{"formula": "H-covered Si(110) surface, apart from the reacting sites", "case": "reaction SnH4(g) → SnH3* + H* (dissociative adsorption) at two bonded surface atoms (bare Si and bare Si), 1.25 nm² cell", "xc": "r2SCAN+rVV10", "zero-point vibrational energy (ZPVE) correction to the barrier height, measured from the adsorbed state [eV]": 0.00, "change in the transition-state energy on including ZPE, versus separated reactants [eV]": 0.04, "change in zero-point energy on adsorption, before reaction [eV]": 0.05, "change in zero-point energy from the separated reactants to the product [eV]": 0.09}
{"formula": "α-cristobalite SiO₂(101) terminated by 4.9 non-geminal single silanol groups per nm²", "case": "reaction O-Si(SiCl3)Cl2* + NH3 → O-Si(SiCl3)Cl(NH2)* + HCl (co-reactant's ligand exchange; following O-H* + Si2Cl6 → O-Si(SiCl3)Cl2* + HCl; the grafted Si is bonded to one O of the surface; SiCl3 = trichlorosilyl), 1.63 nm² cell", "xc": "r2SCAN+rVV10", "remark": "the saddle covers only part of the step", "zero-point vibrational energy (ZPVE) correction to the barrier height, measured from the adsorbed state [eV]": -0.09, "change in the transition-state energy on including ZPE, versus separated reactants [eV]": 0.10}